LDA on rescaled PBEsol geometries predicts that the surface step with line direction [3-31] on the (110) plane of MoSi2 (C11b structure, unreconstructed, one layer high, from the vicinal (4 3 -3) surface with terraces 7.9 Å wide) (remark: such dipoles came out smaller than the few measured ones) has a step dipole moment per period (positive if it lowers the work function) of 0.062 D.
transition-state theory on RPBE//r2SCAN+rVV10 predicts that the etch step *PH + HI(g) → I (on 1 P) + *PH-H (HI splitting its H-I bond) on InP(100)-(2×2), ending in P dimers with one H each (cell area 1.39 nm²) (remark: not checked against measurements; a lower path may exist) has a log10 of the rate of crossing the barrier in s⁻¹ (from the gas at 1 Torr, per free site, 25 °C) of -11.6, a log10 of the rate of crossing the barrier in s⁻¹ (from the gas at 1 Torr, per free site, 250 °C) of -5.5 and a log10 of the rate of crossing the barrier in s⁻¹ (from the gas at 1 Torr, per free site, 600 °C) of -2.2.
harmonic transition-state theory on optB88-vdW//rev-vdW-DF2 predicts that the reaction Ru(dmbd)(CO)* → Ru(CO)* + dmbd* on Ru(10-15) (dmbd: 2,3-dimethylbutadiene) (remark: the same calculation in rev-vdW-DF2 missed its lab check on barriers; the saddle has no imaginary mode on a rigid slab; the barrier may be too low, as DFT didn't follow the whole path) has a log10 of the forward rate constant in s⁻¹ (200 °C) of 9.0, a log10 of the forward rate constant in s⁻¹ (300 °C) of 9.8, a log10 of the forward rate constant in s⁻¹ (400 °C) of 10.3 and a log10 of the backward rate constant in s⁻¹ (300 °C, per site at unit coverages) of 6.5.
ωB97X-D3(BJ) predicts that the pre-reaction complex of the gas-phase ligand exchange MoOF4 + SiH(CH3)3 → MoH(O)F3 + SiF(CH3)3 (singlet state) has a Si-F distance (bond that the reaction forms) of 3.17 Å and a Si-F Mayer bond order (bond that the reaction forms) of 0.00.
ωB97M-V//ωB97X-D3(BJ) gives gaseous SiMe2(OPh) (name: dimethyl(phenoxo)silicon) (remark: not checked against measurements) an adiabatic electron affinity of 1.44 eV.
PBEsol ΔSCF on r2SCAN+rVV10 geometries predicts that a surface Ru atom (bonded to 6 Al and 4 Ru, and to C of the adsorbate; level with the adsorbate-free surface's top heavy atom) beside reacted hexafluorobutadiene (split into 3 × F (on Al and Ru) and C4F3 (on Al and Ru)) on bare RuAl(110) (coverage 1.00 per nm²) (remark: its lab check passed, but had no case like this; its calibration, in a metal, may not carry over; other products may be lower) has a core-level Ru 3d5/2 binding energy (from the Fermi level, calibrated to one measured line) of 279.17 eV.
LAK on r2SCAN geometries gives an O atom (bonded to 1 Ga and 3 Zn at 1.87 to 2.25 Å) in amorphous multicomponent oxide with In, Ga and Zn cations in a mole ratio of 1:3:6 (melt-quench model no. 3, without defects) (remark: such values missed their lab check; a learned potential made the glass) a quadrupole coupling C_Q of ¹⁷O of -4.15 MHz.
HISS gives self-trapped holes (a peroxide at charge +2) in amorphous In-Ga-Zn oxide (In:Ga:Zn = 4:1:1) (on atoms within a few Å of an O site at the top of the valence band, originally bonded to Zn at 1.91 Å, Zn at 1.91 Å, In at 2.12 Å) (remark: a learned potential made the glass; not checked against measurements, and a related check on crystals missed; one site in one model) a transition level below conduction band (+2/0) of 1.72 eV and a transition level above valence band (+2/0) of 1.38 eV.
ωB97M-V/SMD//B3LYP-D4 with no outer waters gives the aqueous species Hg(NH3)2(H2O)3²⁺ (trigonal bipyramid, spin singlet) a Wiberg bond order from Hg to ammonia of 0.39 and a Wiberg bond order from Hg to water of 0.03.
rev-vdW-DF2 predicts that Rh(CH3C(O)CHC(CH2)O)(acac)2 adsorbed on Rh(111) precovered with 23.5 B per nm² (1.57 nm² cell, acac: acetylacetonate) (remark: the surface itself rearranges; the layer rearranges into a higher form than its reference, and a lower one may exist; the layer has a lower arrangement that the search missed; the search may have missed a lower arrangement of the layer) has a shortest bond from adsorbate Rh to surface B of 2.10 Å, a shortest bond from adsorbate C to surface B of 1.59 Å, a shortest bond from adsorbate O to surface B of 1.37 Å, a longest C-C bond length within the adsorbate of 1.56 Å, a longest Rh-O bond length within the adsorbate of 2.23 Å and a longest C-O bond length within the adsorbate of 1.46 Å.
rev-vdW-DF2 predicts that crystalline Pd(acac)2 (P21/c molecular crystal with 2 formula units in the primitive unit cell) (remark: this method missed its lab check on differences between like compounds; melting and decomposition are ignored; this method overstates metal-organics' vapor pressures, on average over tenfold; this functional's sublimation energies depend on the pseudopotentials) has a log10 of the vapor pressure in Pa (25 °C) of -3.9, a log10 of the vapor pressure in Pa (100 °C) of 0.4, a log10 of the vapor pressure in Pa (150 °C) of 2.3, a log10 of the vapor pressure in Pa (200 °C) of 3.8 and a sublimation temperature at a vapor pressure of 1 Torr of 418 K.
r2SCAN gives a Zn atom (bonded to 5 O; 2.51 Å from the defect) at an O vacancy holding two H (charge +2; as one H on metal and a hydroxyl; the missing O was bonded to 1 In, 1 Ga and 1 Zn; nearest metals In at 2.0 Å, Ga at 2.0 Å, Zn at 2.5 Å, Zn at 2.9 Å and Ga at 2.9 Å) in amorphous InGaZnO4 (cooled at 3 K/ps) (remark: such values missed their lab check; a learned potential made the glass) a quadrupole coupling C_Q of ⁶⁷Zn of 11.6 MHz and a field-gradient asymmetry η of 0.82.
optB88-vdW//rev-vdW-DF2 gives the surface reaction WCl6(ads) + Zn(ads) → WCl5(ads) + ZnCl(ads) on W(110) (remark: this method puts whole depositions too far uphill) a reaction energy (each species adsorbed separately) of -3.27 eV.
HSE06 on r2SCAN geometries predicts that Cu_i in amorphous Al3O3N (ground-state site in each structural model, averaged over models) (remark: not checked against measurements; a learned potential made the glass; charge or spin leaves the guest in some cells) has a transition level above valence band (+2/+1) of 1.27 eV.
transition-state theory on HSE06-D3(BJ)//r2SCAN+rVV10 predicts that the reaction [C7H5O2]* + Ru(tmm)(CO)3 → [C7H5O2]Ru(tmm)(CO)2* + CO (Ru(tmm)(CO)3 = tricarbonyl(trimethylenemethane)ruthenium) at a full inhibitor layer of benzoic acid (bound by PhCOOH + OH* → C7H5O2* + H2O; 0.7 per nm²) on amorphous SiO2 with a methylated surface, used as a model of SiOCH, having 2.8 Si-CH3 and 1.4 OH per square nanometer (at a gas pressure of 10 Pa, in a 1.45 nm² simulation cell) (remark: not checked against measurements; an unconfirmed saddle; one patch of a glass that a learned potential made; the slab may have a lower form; with estimated vibrations) has a log10 of the net rate per site in s⁻¹, ignoring competing reactions (150 °C) of -16.4, a log10 of the net rate per site in s⁻¹, ignoring competing reactions (250 °C) of -13.4 and a log10 of the net rate per site in s⁻¹, ignoring competing reactions (350 °C) of -11.3.
r2SCAN + a Boltzmann size-effect model gives Li2RhAl (space group F-43m) (J ⟂ [1-10] within the (110) surface plane, single crystal, Fuchs-Sondheimer-type diffuse surfaces with p = 0) (remark: not checked against measurements; its bulk resistivity comes from a calculation that missed its lab check) a square-wire resistivity at 295 K (5 nm wide) of 29.3 μΩ cm, a square-wire resistivity at 295 K (10 nm wide) of 18.2 μΩ cm and a square-wire resistivity at 295 K (20 nm wide) of 12.5 μΩ cm.
RPBE on r2SCAN+rVV10 geometries gives one titanium atom on an unsupported, defect-free monolayer of 1H-MoS2 (remark: the same calculation in r2SCAN+rVV10 missed its lab check; a lower state that displaces an atom of the sheet isn't counted) a binding energy (at its deepest site, against the free atom, positive if bound) of 2.08 eV.
a mean-field microkinetic model on r2SCAN+rVV10//rev-vdW-DF2 (worse than guessing on published processes) gives thermal ALD of WSi2 on Si-terminated tetragonal WSi2(112) from W((CH3)3CN)2(N(CH3)2)2, then SiCl4, then H2 (doses: 10 Pa for 2 s then 100 Pa for 10 s then 100 Pa for 10 s, with 5 s purges) (remark: this model missed its lab check; growth from the precursor alone may be false; the model has no sink for the precursor's carbon, so any that stays limits growth; some by-products' volatility is assumed; saturation is unsure, as dense layers rebuild the surface; no growth of WSi2, with solid Si3N4 favoured; that may be false, as this functional puts deposition too far uphill) a net Si growth per cycle (100 °C) of 0.00 atoms/nm², a net W growth per cycle (100 °C) of 0.00 atoms/nm², a net Si growth per cycle (200 °C) of 0.00 atoms/nm² and a net W growth per cycle (200 °C) of 0.00 atoms/nm².
r2SCAN gives wurtzite AlN co-doped with Mg (12.5% of cation sites) and Hf (12.5% of cation sites) (fully relaxed Al36Mg6Hf6N48 supercell, one special quasi-random structure) (remark: not checked against measurements) a lattice constant a of 3.212 Å and a lattice constant c of 5.011 Å.
r2SCAN predicts that zinc and silicon co-doped AlN, hexagonal BN-like polymorph with planarity enforced, 8.33% and 8.33% of cation sites respectively (lattice-matched in plane to wurtzite (0001), biaxially strained by -3%, one SQS supercell (Al40Zn4Si4N48)) (remark: not checked against measurements) has an energy relative to the wurtzite film of 683.9 meV per formula unit.
transition-state theory on ωB97M-V//r2SCAN+rVV10 with a CCSD(T) cluster correction predicts that the reaction Si3H8(g) + H* → Si2H5* + SiH4(g) (exchange with a surface group; the molecule's Si atom gives one of its own H atoms to the leaving group, and takes the surface's) at a surface Ge atom on Ge(111)-H surface (surface supercell of 1.25 nm²) (remark: not checked against measurements) has a log10 of the rate of crossing the barrier in s⁻¹ (from the gas at 1 Torr, per free site, 300 °C) of -11.3, a log10 of the rate of crossing the barrier in s⁻¹ (from the gas at 1 Torr, per free site, 400 °C) of -9.4, a log10 of the rate of crossing the barrier in s⁻¹ (from the gas at 1 Torr, per free site, 500 °C) of -8.0, a log10 of the rate constant of crossing the barrier in s⁻¹ (from the adsorbed state, 300 °C) of -3.2, a log10 of the rate constant of crossing the barrier in s⁻¹ (from the adsorbed state, 400 °C) of -1.0 and a log10 of the rate constant of crossing the barrier in s⁻¹ (from the adsorbed state, 500 °C) of 0.7.
PBE0-D3(BJ) predicts that the gas-phase reaction Ta(OtBu)5 + HF → TaF(OtBu)4 + tBuOH (remark: not checked against measurements) has a reaction enthalpy at 298 K of -52.3 kJ/mol and a reaction entropy at 298 K and 1 bar of 68 J/(mol K).
r2SCAN+rVV10 predicts that a vacuum-separated ZrO2 (010) slab containing 6 cation layers and constructed from the monoclinic structure (space group P21/c) (1-by-2 cell, both faces clean) (remark: not checked against measurements) has a mean bond length in cation layer 1 (counted from the surface, mean of both faces) of 2.092 Å, a mean bond length in cation layer 2 (counted from the surface, mean of both faces) of 2.145 Å and a mean bond length in cation layer 3 (counted from the surface, mean of both faces) of 2.136 Å.
rev-vdW-DF2 gives inward hopping of H atoms at the CoSi(100) surface with Co/Si termination (H coverage 1.3 × 10¹⁴ cm⁻², on-surface → subsurface (to 2.15 Å depth), lowest-energy site for each) (remark: not checked against measurements) an overall barrier (without zero-point energy) of 0.98 eV, a zero-point correction to the barrier of 0.02 eV and a rate prefactor (300 °C) of 7.8e+12 s⁻¹.